Computed values

With DD-PBE0 on HSE06 geometries, we obtain for a pair made of antimony on a lattice site and gold on a lattice site in Si (silicon) (0 charge state, spin-1, near-C_3v symmetry) (remark: the ground state is unsure) a combined contribution of all gold atoms to the net spin magnetisation of 0.34 electrons, a combined contribution of all antimony atoms to the net spin magnetisation of 0.01 electrons and a combined contribution of all silicon atoms to the net spin magnetisation of 1.64 electrons.
Calculations on interstitial Au in 4H-SiC (P63mc) (4H polytype, charge 0, spin 1/2, about C1 symmetry) with r2SCAN on HSE06 geometries (remark: this charge is never the stable one) yield a combined contribution of all gold atoms to the net spin magnetisation of 0.01 electrons, a combined contribution of all carbon atoms to the net spin magnetisation of 0.39 electrons and a combined contribution of all silicon atoms to the net spin magnetisation of 0.60 electrons.